Simulation summary

- monoclinic Rh2Y2Si (C2/c): r2SCAN ΔH_f -1.0 eV/atom
- Na3SbO (Cm): HSE06 computed min. direct gap 1.35 eV, computed band-gap energy (incl. SOC) 1.25 eV
- rhombohedral MgY2Te4 (R-3m): r2SCAN+rVV10 shear modulus G 19 GPa, tensile modulus 46 GPa
- (110)-oriented tetragonal TlNa14 surface (P42/mnm): r2SCAN E_vac − E_F 2.8 eV
- rhombohedral Zr6Bi2N5 (R-3m): r2SCAN+rVV10 shear modulus G 57 GPa, tensile modulus 146 GPa
- monoclinic Ti3K5ON5 (C2): r2SCAN bulk modulus B_0 48 GPa
- hexagonal ZnY5Sb3 (P63/mcm): r2SCAN+rVV10 density 6.34 g/cc, energy relative to competing phases 61 meV/atom, cohesive energy of the solid 4.53 eV/atom, DOS at E_F 0.74 per eV per atom
- rhombohedral AlCoFe3Si3 (R3): r2SCAN volume per atom 11 A^3/atom
- cubic OsBaO3 (Pm-3m): PBEsol volume per atom 13 A^3/atom
- orthorhombic BiY3O7 (Cmcm): HSE06 computed band gap 3.1 eV
- orthorhombic Al2BiLaO6 (Cmc21): r2SCAN volume per atom 11 A^3/atom
- hexagonal tungsten disulfide (WS2) (P-62c): vdW-DF3-opt2 energy barrier for interlayer sliding 0.20 meV/Å²
- cubic CdMg3Se4 (P-43m): r2SCAN ε_∞ (r2SCAN) 4.69
- orthorhombic InPt2K2 (Immm): r2SCAN+rVV10 density 7.48 g/cc, energy relative to competing phases 39 meV/atom, cohesive energy of the solid 3.64 eV/atom, DOS at E_F 0.28 per eV per atom
- orthorhombic Sn2HoLiTe4 (Cmmm): r2SCAN shear modulus G 25 GPa, tensile modulus 62 GPa
- rhombohedral ZnSnB2O6 (R-3): r2SCAN+rVV10 CBM effective mass 0.54 m0